{"formula": "ZnPb₂O₂I₂", "sg": "C2/m", "case": "fixed Pb₂CdO₂I₂ cell", "xc": "DFT-LDA", "calculated smallest direct gap [eV]": 2.201}